{"compound": "K2AuCuSe2", "space_group": "C2/m", "method": "r2SCAN", "remark": "without LO-TO splitting", "highest zone-center phonon [cm⁻¹]": 312}